{"compound": "an antiparallel bilayer of SnSe2 in AbC AcB stacking", "system": "at +4% biaxial strain, sites lettered from the bottom, anions in capitals", "method": "r²SCAN+rVV10", "remark": "not checked against measurements", "van der Waals gap (distance between facing atomic planes) [Å]": 2.957, "ΔV (top vacuum − bottom vacuum) [mV]": 30.7, "rigid-layer shear mode frequency [cm^-1]": 18.7, "ω_LBM (rigid layers) [cm^-1]": 26.8, "ΔV (electrostatic potential averaged over atomic sites, top layer − bottom layer) [mV]": 32.1, "bottom-to-top interlayer electron transfer Δn [×10¹² cm⁻²]": -0.99}
{"compound": "amorphous In-Ga-Zn oxide (In:Ga:Zn = 3:1:2)", "system": "Zn atom (bonded to 4 O at 1.89 to 2.39 Å), defect-free, quenched sample 3", "method": "LAK on r²SCAN geometries", "remark": "such values missed their lab check; a learned potential made the glass", "⁶⁷Zn quadrupole coupling constant (C_Q) [MHz]": 42.1}
{"compound": "SnIrLu", "space_group": "P-62m, hexagonal", "system": "r2SCAN-relaxed structure", "method": "HSE06 + Boltzmann transport with a constant mean free path", "remark": "the same calculation in r2SCAN missed its lab check; so anisotropic that a polycrystal's value can lie far from the mean", "apparent charge-carrier density from the modulus of the mean Hall constant at 295 K [×10²² cm⁻³]": 1.46, "Hall mobility per nm of mean free path at 295 K [cm²/Vs]": 2.36}
{"compound": "H interstitial in amorphous In-Ga-Zn-O (In:Ga:Zn = 2:3:1)", "system": "174-atom supercell, sample 1", "method": "r²SCAN + transition-state theory", "remark": "a learned potential made the glass; the activation energy is too high, to judge by measurements", "activation energy of diffusion for the defect in the +1 charge state, 100–400 °C [eV]": 1.26, "base-10 logarithm of the diffusivity prefactor D0 in cm²/s in the +1 charge state, 100–400 °C": -0.8}
{"compound": "clean (111) surface of iridium", "system": "etch step O2(g) → O (on 1 Ir) + O (on 3 Ir) (O2 breaking its O-O bond), 1.02 nm² surface cell", "method": "RPBE//r²SCAN+rVV10", "remark": "not checked against measurements; its electronic state is in doubt", "energy change from the separated reactants to the product [eV]": -1.76}
{"compound": "gas-phase reaction Si(CH3)3(NHSi(CH3)3) + Si(NH2)4 → Si(CH3)3(NH2) + Si(CH3)3(NHSi(NH2)3)", "system": "second reactant: a molecular model of an amino group; surface modeled: silicon nitride", "method": "ωB97X-D3(BJ)", "entropy of reaction at 298 K and 1 bar [J/(mol K)]": 22.5, "ΔZPE of reaction [kJ mol⁻¹]": -1.1}
{"compound": "aluminum nitride (AlN)", "system": "cobalt at the aluminum position, neutral defect with 4 unpaired electrons, concentration 1 × 10²⁰ cm⁻³", "method": "r²SCAN + T-matrix and Boltzmann transport", "remark": "this method missed its lab check; leaves out scattering by the defect's spin or reorientation", "mean defect scattering rate of 2 THz phonons [ns⁻¹]": 0.37, "mean defect scattering rate of 3 THz phonons [ns⁻¹]": 3.1, "mean defect scattering rate of 4 THz phonons [ns⁻¹]": 34, "mean defect scattering rate of 6 THz phonons [ns⁻¹]": 130, "mean defect scattering rate of 8 THz phonons [ns⁻¹]": 72, "mean defect scattering rate of 12 THz phonons [ns⁻¹]": 77}
{"compound": "hydroxylated α-Al2O3(0001), with 15.3 bridging OH per nm²", "system": "O atom (in C2F3O2; bonded to C; accepting an H bond from O) of the adsorbed product of the step OH* + CF3COOH → O2CCF3* + H2O, coverage 0.73 per nm²", "method": "PBEsol ΔSCF on r²SCAN+rVV10 geometries", "remark": "not checked against measurements; the product may have lower forms; less sure, as electrons probably drifted into a level that the hole pulls down", "O 1s BE shift (reference: O attached to C in CF3COOH vapor) [eV]": -3.12}
{"compound": "zinc oxide (ZnO)", "system": "nitrogen at an interstitial site, charge 0, Cs symmetry, local vibrational mode: the 2nd highest of 3, an asymmetric Zn-N-Zn stretch", "method": "RPBE at r²SCAN's lattice", "remark": "its lab check passed, but had no case like this", "harmonic vibrational wavenumber [cm^-1]": 684}
{"compound": "Si (001) (2×1 phase, H-capped elsewhere)", "system": "band of the bend of SiH bonded to Ge and two Si (2 modes per cell) at the reacting site after the step Cl* + H* → HCl(g) (with one atom from each of two neighbouring top atoms that aren't dimerised (SiH-Cl and GeH-H); each site atom also has an outer H), cell area 2.4 nm²", "method": "PBEsol", "remark": "not checked against measurements; the product may have lower forms; rough, from few k-points", "integrated IR absorption intensity per cell, summed over both in-plane polarisations [km/mol]": 770}
{"compound": "amorphous Al2O3 between Mo(110) electrodes with 6.2 more O per nm²", "system": "O atom (bonded to 1 Si at 1.64 Å and 2 Al at 1.82 to 1.95 Å; bonded to the added Si; 3.9 Å into the amorphous Al2O3 from the electrode's outer plane) at Si on Al's site (2.9 Å into the amorphous Al2O3 from the electrode's outer plane) in a stack", "method": "PBEsol ΔSCF on r²SCAN geometries", "remark": "atoms' shifts narrowly missed their lab check; one small model of the interface; the stack has a lower, rebuilt form; includes a wider rearrangement of the stack; the shift's zero is unsure by a few tenths of an eV", "O 1s CLS vs. the mean BE 3–5.5 Å from the metal in defect-free a-Al2O3 [eV]": 1.58, "O 1s initial-state BE shift relative to the average for atoms between 3 and 5.5 Å from the metal in pristine amorphous Al2O3 [eV]": 1.36, "final-state relaxation contribution to the O 1s BE shift relative to the average for atoms 3 to 5.5 Å from the metal in pristine amorphous Al2O3 [eV]": 0.22}
{"compound": "gas-phase abstraction reaction of H atoms with RuCl4 to give RuCl3 and HCl", "method": "r²SCAN-D4//ωB97X-D3(BJ)", "remark": "the same calculation in ωB97M-V missed its lab check on transition metals' reaction enthalpies; a ground state's spin is unsure", "ΔH of reaction at 298 K [kJ mol⁻¹]": -174.7}